Simulation summary

ordered LaCo$_2$In$_{0.5}$Ga$_{1.5}$ (space group P$\bar{4}$m2), +0.5% uniaxial strain along [001] / DFT (PBEsol) / volume 17.3 Å³/atom
Ir$_7$Ni$_2$ (space group P$\bar{3}$1m) / HSE06 hybrid DFT / volume 13.3 Å³/atom
Ti$_3$TaCo$_4$Cu$_4$ (space group Pmm2) / EAM (force field) / volume 13.2 Å³/atom
TiW5 (space group C2/m) / r2SCAN meta-GGA / volume 15.8 Å³/atom